{"compound": "YMn3O5", "space_group": "P63/mmc", "method": "DFT (r2SCAN)", "flatness of the crystal's equilibrium form": 1, "energy of formation for a particle 5 nanometres in size [eV atom⁻¹]": -2.394}